Calculated properties

Calculations on Pt6CdAg3 (space group Pm) with WC (remark: doubtful: it includes the strain energy of another functional's geometry) yield an energy of mixing from Pt3Ag2 and Pt3Cd2 in the R-3m structure of -21.16 meV/atom.